DFT results

Task: estimate the MACE-MPA-0 (machine-learned potential) result for NbRhCoAl (P4mm).
Answer: arithmetic mean of the Voigt and Reuss shear moduli 86.23 GPa, Hill Young's modulus E_H 226.5 GPa, elastic tensor component C11 306.9 GPa, elastic tensor component C12 117.6 GPa, elastic tensor component C13 164.1 GPa and elastic tensor component C33 324.5 GPa

Task: estimate the PET-OMAD-S (machine-learned potential) result for moissanite-6H (SiC).
Answer: arithmetic mean of the Voigt and Reuss shear moduli 175.8 GPa, Hill Young's modulus E_H 413.6 GPa, energy relative to zinc blende 1.54 meV/atom, ν (Hill average) 0.176, estimated Vickers hardness (empirical correlation) 26.55 GPa and longitudinal wave speed c_L in a polycrystal 11.79 km s⁻¹
Experimentally, it has a shear modulus of 194 GPa (6H, ceramic, representative of fully dense polycrystal), a Young's modulus of 410 GPa (α (mainly 6H), ceramic, 99.3% dense, sintered with 3700 ppm B, minor graphite), a Poisson's ratio of 0.16 (α (mainly 6H), ceramic, hot-pressed, Al-based sintering aid, ultrasonic wave speeds), a Knoop hardness of 2480 kgf/mm² (6H) and a longitudinal speed of sound of 13260 m/s (6H, 300 K).

Q: What does GGA-PBEsol give for zinc-blende ZnS?
A: The arithmetic mean of the Voigt and Reuss shear moduli is 34.50 GPa, the Hill Young's modulus E_H is 90.32 GPa, the elastic tensor component C11 is 106.5 GPa, the elastic tensor component C12 is 65.09 GPa, the elastic tensor component C44 is 48.61 GPa and the highest phonon frequency at q = 0 for the cell used in the calculation is 323.2 1/cm.
As measured, it has a shear modulus of 33 GPa (cubic, 293 K, polycrystal average from single-crystal data), a Young's modulus of 74 GPa (polycrystal, CVD, treated at high temperature and pressure), a C11 of 106.7 GPa (zincblende), a C12 of 64.6 GPa (cubic) and a C44 of 45.1 GPa (cubic, single crystal, 302 K).

Task: estimate the GGA-PBEsol result for rhombohedral Al4C3.
Answer: arithmetic mean of the Voigt and Reuss shear moduli 114.2 GPa, Hill Young's modulus E_H 278.6 GPa, elastic tensor component C11 330.4 GPa, elastic tensor component C12 120.2 GPa and elastic tensor component C13 54.65 GPa

Q: What does SevenNet-l3i5 (machine-learned potential) give for tetragonal NiAl5 (P4/mmm, No. 123)?
A: The arithmetic mean of the Voigt and Reuss shear moduli is 28.14 GPa, the Hill Young's modulus E_H is 77.52 GPa, the elastic tensor component C11 is 162.9 GPa, the elastic tensor component C12 is 97.45 GPa, the elastic tensor component C13 is 81.13 GPa and the elastic tensor component C33 is 121.2 GPa.

Q: What does PET-OMAD-S (machine-learned potential) give for C (Fd-3m) (at 4 GPa)?
A: The arithmetic mean of the Voigt and Reuss shear moduli is 477.8 GPa, the Hill Young's modulus E_H is 1053 GPa, the elastic tensor component C11 is 981.1 GPa, the elastic tensor component C12 is 169.6 GPa, the elastic tensor component C44 is 533.0 GPa and the ν (Hill average) is 0.101.
In experiments on C (diamond, Fd-3m) at ambient pressure, the shear modulus is 534 GPa (natural diamond), the Young's modulus is 1200 GPa (natural diamond), the C11 is 1076 GPa (300 K), the C12 is 124 GPa (single crystal, 298 K, adiabatic), the C44 is 550 GPa (single crystal, 298 K) and the Poisson's ratio is 0.07 (indenter).

Q: What does PET-OMAD-S (machine-learned potential) give for B2 CoAl (Pm-3m, No. 221) (at 3 GPa)?
A: The arithmetic mean of the Voigt and Reuss shear moduli is 120.4 GPa, the Hill Young's modulus E_H is 299.0 GPa, the elastic tensor component C11 is 305.7 GPa, the elastic tensor component C12 is 136.8 GPa, the elastic tensor component C44 is 152.7 GPa and the ν (Hill average) is 0.242.
Experiment gives CoAl (B2, Pm-3m) at ambient pressure a Young's modulus of 300 GPa (250 K).

Task: estimate the PET-MAD-S 1.6 (machine-learned potential) result for hexagonal InPd2Sb (P-6m2, No. 187).
Answer: arithmetic mean of the Voigt and Reuss shear moduli 17.80 GPa, Hill Young's modulus E_H 50.46 GPa, elastic tensor component C11 111.9 GPa, elastic tensor component C12 107.9 GPa, elastic tensor component C13 80.89 GPa and elastic tensor component C33 150.9 GPa